formula; space group; case; method; remark; result
gallium(III) arsenide; F-43m; substitutional S on the As site at the Ga-core 30° Shockley partial, Burgers vector 1/6⟨112⟩, line along ⟨110⟩, glide plane (111), core structure: glide set, with its core atoms paired along the line, one defect per 16.0 Å of line; r²SCAN; "this method missed its lab check in Si; includes the potential of a charged line, which depends on the cell"; "binding energy to the dislocation (positive if they attract, Fermi level 0.18 eV above the valence band) 0.45 eV; binding energy to the dislocation (positive if they attract, Fermi level 0.88 eV above the valence band) 0.45 eV"
silicon; Fd-3m; interstitial cobalt atom at a pure-edge Lomer dislocation, Burgers vector 1/2⟨110⟩, line along ⟨110⟩, glide plane (001), core structure: 5/7 ring, one defect per 15.4 Å of line; r²SCAN; "this method missed its lab check; the crystal between the cell's cores is strongly sheared"; "binding energy to the dislocation (positive if they attract, Fermi level 0.21 eV above the valence band) 0.30 eV; binding energy to the dislocation (positive if they attract, Fermi level 0.54 eV above the valence band) 0.57 eV"
molybdenum; Im-3m; C_i at the pure screw dislocation, b = (1/2)⟨111⟩,, Burgers vector b = 1/2⟨111⟩, ξ = ⟨111⟩, linear defect density of 1 per 8.1 Å; RPBE on PBEsol geometries; the same calculation in r2SCAN missed its lab check in other metals; binding energy to the dislocation (positive if they attract) 1.26 eV
silicon carbide; P63mc; interstitial hydrogen at the basal 90° Shockley partial with an carbon core, 4H polytype, Burgers vector 1/3⟨1-100⟩, line along ⟨11-20⟩, glide plane (0001), core structure: glide set, with the double-period reconstruction, one defect per 12.3 Å of line; r²SCAN; this method missed its lab check in Si; "binding energy to the dislocation (positive if they attract, Fermi level at mid-gap, charge 0 at the core and +1 in the bulk) 2.12 eV; binding energy to the dislocation (positive if they attract, charge +1) 1.32 eV; binding energy to the dislocation (positive if they attract, charge 0) 2.70 eV; binding energy to the dislocation (positive if they attract, charge -1) 1.82 eV"
GaN; P63mc; Al on Ga's site at the perfect basal screw dislocation, Burgers vector 1/3⟨11-20⟩, line along ⟨11-20⟩, core structure: shuffle set, in the middle of a six-membered ring, one defect per 12.7 Å of line; r²SCAN; "this method missed its lab check in Si; only the best place tried, as it's hardly bound or is repelled"; binding energy to the dislocation (positive if they attract, charge 0) -0.02 eV